Computed values

crystal; symmetry; case; experimental value; theory; work function [eV]
orthorhombic ScWOs; Imma, no. 74; (013)-oriented surface; -; r2SCAN; 3.95
HgScHf2N2; P63/mmc; (10-10) surface; -; r2SCAN; 3.72
orthorhombic Ta2NiRu; Cmcm, no. 63; (111)-oriented surface; -; r2SCAN; 4.23
tetragonal Ti2WO; P4/nmm, no. 129; (110)-oriented surface; -; r2SCAN; 3.83
orthorhombic SiO2; P212121, no. 19; (010)-oriented surface; SiO2 (phase not stated): work function = 5 eV; r2SCAN; 7.01
Na2Li6Ti12B32Cl; R-3m; (0001) surface; -; r2SCAN; 3.09
tetragonal MgPd5Te; P4/mmm, no. 123; (113)-oriented surface; -; PBEsol; 4.72
hexagonal MgTaAs2; P63/mmc, no. 194; (10-12)-oriented surface; -; r2SCAN; 4.29